Computed values

Within HSE06@PBE, silver metasilicate [Cmcm, no. 63] is found to have a calculated band gap of 2.33 eV.